First-principles data

Al₅Ga₂ in C2/c, monoclinic by r²SCAN → ΔE_f 0.09 eV/atom